SiH2(NHtBu)2 adsorbed on Si0.5Ge0.5(100)-(2×1), with one H on each dimer atom (adsorbed without dissociation, 0.41/nm²) was studied in r2SCAN+rVV10 (remark: not checked against measurements; one random arrangement of the alloy), where its adsorption energy (negative if bound) equals -0.52 eV.

Within HSE06 ΔSCF, an O atom (bonded to 2 Si at 1.61 to 1.62 Å with an angle of 139°; 3.8 Å from the defect's centre; 3.0 Å into the amorphous SiO2 from the interface) at a Si dangling bond (backed by three Si, a centre of the Pb family) with added Cl (charge 0; 0.2 Å into the Si from the interface) in a stack of SiO2 film on the Si(001) substrate in model 3 (remark: atoms' shifts narrowly missed their lab check; one small model of the interface) is found to have a ΔBE(O 1s) vs. the interior mean of defect-free amorphous SiO2 of -0.29 eV.

Within r2SCAN+rVV10, Ru adatom on freestanding pristine 1H-WSe2 monolayer, biaxially stretched by 2% (at the highest point of the minimum-energy path through the sheet) is found to have an E_def of the sheet of 3.86 eV.

Within HSE06, Cu on Ga's site in β-Ga2O3 (C2/m) (charge -1, spin 1/2, on the Ga site with 6 O at a mean 2.00 Å, about C1 symmetry, nucleus: Cu with 6 O at 1.95 to 2.25 Å, part of the defect and with the most spin) (remark: transition-metal guests' couplings missed their lab check; the orbital term is left out, and may be large) is found to have a ⁶³Cu anisotropic hyperfine constant b (A∥ = a + 2b) of 301 MHz.

An In atom (bonded to 5 O; 3.92 Å from the defect) at an O vacancy holding one H (charge -1; as H on metal; the missing O was bonded to 2 In and 1 Ga; nearest metals Ga at 1.9 Å, In at 2.0 Å, In at 3.1 Å, Zn at 3.1 Å and In at 3.8 Å) in amorphous InGaZnO4 of low density (4.75 g/cm³) was studied in LAK on r2SCAN geometries (remark: such values missed their lab check, which had only other elements; a learned potential made the glass; it may ionize in a larger cell; metals trap two of the electrons, and in HSE06 such forms are almost never as stable as charge +1), where its quadrupole coupling constant C_Q of ¹¹⁵In equals 198 MHz.

Within r2SCAN+rVV10//rev-vdW-DF2, surface decomposition of CH2* to CH* + H* on the Al termination of θ-CuAl2(001) (remark: not checked against measurements) is found to have an energy of reaction with all species adsorbed separately of 0.57 eV.

An N atom (in C8H22HfN3; bonded to 2 H and Hf; accepting an H bond from O) of the adsorbed product of the step O-Hf(NEt2)3* + NH3 → O-Hf(NH2)(NEt2)2* + HNEt2 (earlier: Hf(NEt2)4 binds at O-H and loses NEt2 as HNEt2) on α-cristobalite SiO2(101) with 4.9 single silanols per nm² (coverage 0.61 per nm²) was studied in PBEsol ΔSCF on r2SCAN+rVV10 geometries (remark: its lab check passed, but had no case like this; the product may have lower forms), where its N 1s XPS binding energy referred to the vacuum level of the surface before adsorption and calibrated to a single measured peak equals 403.42 eV.

the reaction O2* → 2 O* on Si-terminated NbSi2(10-12) was studied in rev-vdW-DF2 (remark: this method missed its lab check; it probably has a faster way to split; no saddle, as the path falls straight to the products; the top lies below the separated reactants or products), where its ΔE_max of the proposed path vs. adsorbed reactant equals -0.10 eV and its highest energy on the proposed pathway, relative to the vapor-phase reactant equals -2.73 eV.

An O atom (neighbours Ga at 1.88 Å (which has 4 O), In at 2.13 Å (5 O), In at 2.20 Å (5 O), In at 2.59 Å (4 O); 2.74 Å from the defect) at an O vacancy (charge 0; the missing O was bonded to 2 In and 1 Zn; nearest metals In at 2.0 Å, Zn at 2.1 Å, In at 2.6 Å, In at 2.7 Å and Ga at 3.4 Å) in amorphous mixed oxide of indium, gallium and zinc in the atomic proportions 3:1:1 was studied in r2SCAN with a full core hole (remark: such values missed their lab check; a learned potential made the glass; it may ionize in a larger cell), where its O K-edge XAS onset shift vs. the same atom in the defect-free structure equals -0.53 eV and its ΔE_centroid (O K-edge XAS, relative to the same atom without the defect) equals -0.31 eV.

the gas-phase ion-pair formation e⁻ + CpH → Cp⁺ + H⁻ + e⁻ (parent molecule: cyclopentadiene) was studied in CCSD(T)//ωB97X-D3(BJ) (remark: not checked against measurements), where its thermochemical reaction threshold ΔE(0 K) equals 11.16 eV.

A Cl atom (bonded to Al of the surface; one of 2 alike) of reacted SiCl4 (split into Cl2Si (on O) and 2 × Cl (on Al)) on clean surface of Al2O3 in the amorphous phase (areal coverage of 0.90 per square nanometer) was studied in HSE06 ΔSCF on r2SCAN+rVV10 geometries (remark: not checked against measurements; one small patch, and a learned potential made the glass; other products may be lower), where its Cl 2p3/2 core-level shift (CLS) from the line of Cl bound to Si in gas-phase SiCl4 equals -2.28 eV.

Hydrogen at an interstitial site paired with hydrogen at an interstitial site in baddeleyite-type hafnium oxide (charge +1, spin 1/2, about C1 symmetry, nucleus: Hf with 7 O at 2.06 to 2.25 Å, 3.2 Å from the atom with the most spin) was studied in DD-PBE0 on HSE06 geometries (remark: hardly checked against measurements for such a metal; this charge is never the stable one; the orbital term is left out, and may be large; the isotropic part lacks core polarization), where its ¹⁷⁷Hf isotropic hyperfine parameter a_iso equals -18.2 MHz and its ¹⁷⁷Hf anisotropic hyperfine parameter b (A∥ = a + 2b) equals 5.59 MHz.